Computed values

crystal	symmetry	theory	remark	energy of mixing from SiC and SiGe in the P63mc structure [meV/atom]
Si3Ge2C	Cmc21, no. 36	AM05	doubtful: it includes the strain energy of another functional's geometry	146.2